Q: What does DFT-PBE give for O replacing N in B1 hafnium nitride (substituted fraction x = 1/16)?
A: The lattice constant a is 4.548 Å, the mean distance from the doped site to its 6 nearest neighbours is 2.374 Å and the change in volume per atom is 0.258 %.

Task: estimate the DFT-PBEsol result for HfTaNbC<sub>3</sub> in No. 44.
Answer: lattice constant a 3.176 Å, lattice constant b 4.495 Å and lattice constant c 9.531 Å